According to r²SCAN+rVV10, Ruddlesden-Popper K3Zn2F7 has a total magnetic moment per atom of 0.0 μ_B/atom.

At the r2SCAN level, ScPd2Si in Pnma shows a total magnetic moment per atom of 0.0 μ_B/atom.

At the HSE06 level, OsSbS in P21/c shows a total magnetic moment per atom of 0.0 μ_B/atom.

According to r2SCAN, Sc3OsO in Cmcm has a total magnetic moment per atom of 0.0 μ_B/atom.

At the r2SCAN level, shimazakiite-4O (Ca2B2O5) shows a total magnetic moment per atom of 0.0 μ_B/atom.

According to r2SCAN, BiPt2O4 in I41/a has a total magnetic moment per atom of 0.0 μ_B/atom.

At the r2SCAN level, Ti3CSb in Imma shows a total magnetic moment per atom of 0.0 μ_B/atom.

According to r2SCAN, Gd5Pd2Sb in I4/mcm has a total magnetic moment per atom of 4.9 μ_B/atom.

According to r2SCAN, Ti7Co16Ge8Bi in Fm-3m has a total magnetic moment per atom of 0.5 μ_B/atom.

According to r2SCAN, Ni6AlGe in P4/mmm has a total magnetic moment per atom of 0.2 μ_B/atom.

At the r²SCAN+rVV10 level, Li3OCl in Pm-3m shows a total magnetic moment per atom of 0.0 μ_B/atom.

According to r²SCANh, Mg16Ga8AsP7N32 in Cm has a total magnetic moment per atom of 0.0 μ_B/atom.

According to LDA, ZrTi2C2 in R-3m has a total magnetic moment per atom of 0.0 μ_B/atom.

According to r²SCANh, LiZnN in F-43m has a total magnetic moment per atom of 0.0 μ_B/atom.

According to r²SCAN0, Al2Si2O7 in C2/c has a total magnetic moment per atom of 0.0 μ_B/atom.

At the r2SCAN level, TaVMo2B4 in Amm2 shows a total magnetic moment per atom of 0.0 μ_B/atom.